transition-state theory on optB88-vdW//r²SCAN+rVV10 predicts that HfCl4 adsorbed on a full inhibitor layer of octylphosphonic acid (bound by OctPO3H2 + OH* → PC8H18O3* + H2O; 4.1 per nm²), less one molecule per cell, on amorphous SiO2 with 4.1 OH/nm² (simulation cell cross-section 1.45 nm²) (remark: not checked against measurements; it binds more strongly between the inhibitors; one patch of a glass that a learned potential made; rates may be too high at low temperature; the reference layer relaxed to a lower form; the slab has a lower form; with estimated vibrations) has an Arrhenius Ea for molecular desorption at 250 °C of 0.65 eV, a common logarithm of k_des in s⁻¹ for the molecularly adsorbed species leaving intact at 150 °C of 8.7, a common logarithm of k_des in s⁻¹ for the molecularly adsorbed species leaving intact at 250 °C of 10.2 and a common logarithm of k_des in s⁻¹ for the molecularly adsorbed species leaving intact at 350 °C of 11.2. transition-state theory on HSE06-D3(BJ)//r²SCAN+rVV10 gives the reaction Hf(OiPr)4 → Hf(OiPr)3* + OiPr* (Hf(OiPr)4 = tetraisopropoxohafnium) on amorphous HfO2 with 6.7 OH/nm² (surface cell area 2.39 nm², p = 10 Pa) (remark: r2SCAN+rVV10 missed its lab check on sticking probabilities; one patch of a glass that a learned potential made; other bonds change too; the product can fall back, so it assumes a further step that takes 1 s; the saddle may be that of another motion; with estimated vibrations) a log10 of the net rate per site in s⁻¹ at 150 °C, ignoring competing reactions of -6.6, a log10 of the net rate per site in s⁻¹ at 250 °C, ignoring competing reactions of -5.3, a log10 of the net rate per site in s⁻¹ at 350 °C, ignoring competing reactions of -4.5 and a log10 of the net rate per site in s⁻¹ at 450 °C, ignoring competing reactions of -3.9. rev-vdW-DF2//r²SCAN+rVV10 gives the reaction C2H5S2* → C2H5S* + S* at a full inhibitor layer of 1,2-ethanedithiol (bound by ethanedithiol → C2H5S2* + ½ H2; 6.1 per nm²) on bare (111) face of copper (simulation cell cross-section 1.48 nm²) (remark: r2SCAN+rVV10 missed its lab check on layers' densities and losses; the products may lie far above their lowest places) a reaction energy with products adsorbed of 0.68 eV. transition-state theory on optB88-vdW//r²SCAN+rVV10 gives the reaction Mo(CO)6 → Mo(CO)5* + CO* at a full inhibitor layer of butanethiol (bound by BuSH → C4H9S* + ½ H2; 5.6 per nm²) on bare TiN(100) surface (surface cell area 1.78 nm², p = 10 Pa) (remark: not checked against measurements; from a constrained structure, not a true saddle; its electronic state is in doubt; the reference layer relaxed to a lower form; with estimated vibrations) a lg(k/s⁻¹) for the reaction starting from the adsorbed state, 250 °C of -38.4. transition-state theory on rev-vdW-DF2//r²SCAN+rVV10 predicts that the reaction MoO2(acac)2 → MoO(acac)2* + O* (MoO2(acac)2 = bis(acetylacetonato)dioxomolybdenum) at a full inhibitor layer of butanethiol (bound by BuSH → C4H9S* + ½ H2; 6.1 per nm²) on bare (110) face of tungsten (surface cell area 1.48 nm², p = 10 Pa) (remark: not checked against measurements; from a constrained structure, not a true saddle; with estimated vibrations) has an Arrhenius activation energy of the surface reaction starting from the adsorbed state at 250 °C of 6.14 eV, a lg(k/s⁻¹) for the reaction starting from the adsorbed state, 250 °C of -50.0 and a log10 of the probability of reaction per gas-surface collision at 250 °C of -63.9. transition-state theory on r²SCAN+rVV10 gives the reaction [C8H17O3P]H* + HfCp(NMe2)3 → [C8H17O3P]Hf(C5H5)(NMe2)2* + HNMe2 (HfCp(NMe2)3 = (cyclopentadienyl)tris(dimethylamido)hafnium) at a full inhibitor layer of octylphosphonic acid (bound by OctPO3H2 → PC8H18O3* + ½ H2; 5.7 per nm²), less one molecule per cell, on bare (0001) face of ruthenium (surface cell area 1.57 nm², p = 10 Pa) (remark: not checked against measurements; from a constrained structure, not a true saddle; the reference layer relaxed to a lower form; with estimated vibrations) an Arrhenius activation energy of the surface reaction starting from the adsorbed state at 250 °C of 6.43 eV, a log10(ν / s⁻¹) of the reaction out of the adsorbed state at 250 °C of 8.4, a lg(k/s⁻¹) for the reaction starting from the adsorbed state, 250 °C of -53.6 and a log10 of the probability of reaction per gas-surface collision at 250 °C of -66.7.